When CuZnO(AsO₄) [Pnnm, no. 58] is calculated with r2SCAN, the calculated VBM–CBM gap is 0.76 eV.
When CuMnGaS4 [P4122] is calculated with HSE06, the calculated VBM–CBM gap is 0.74 eV.
We ran r2SCAN on CaRhSn [P-62m, no. 189] and found that its calculated VBM–CBM gap is 0.00 eV.
We ran HSE06 on Ba2FeTiO6 [P3m1] and found that its calculated VBM–CBM gap is 0.00 eV.
When In2(O2)F6 [Fmmm] is calculated with HSE06, the calculated VBM–CBM gap is 4.23 eV.
We ran HSE06 on RbU₂O₅F [P4/mmm, no. 123] and found that its calculated VBM–CBM gap is 3.78 eV.
We ran HSE06 on ZrSi₂O₆ [C2/c, no. 15] and found that its calculated VBM–CBM gap is 6.79 eV.
We ran HSE06 on Tl₂PbBr₂F₂ [I4/mmm, no. 139] and found that its calculated VBM–CBM gap is 3.40 eV.
We ran HSE06 on KSbIF₃ [P-1, no. 2] and found that its calculated VBM–CBM gap is 4.14 eV.
We ran HSE06 on Sc₄Ti₂Ge₃N₃ [C2/c, no. 15] and found that its calculated VBM–CBM gap is 0.00 eV.
When Ba₂Au₇As [P-4m2, no. 115] is calculated with r2SCAN, the calculated VBM–CBM gap is 0.00 eV.
We ran r2SCAN+rVV10 on RbYNb₆Cl₁₈ [R3, no. 146] and found that its calculated VBM–CBM gap is 1.19 eV.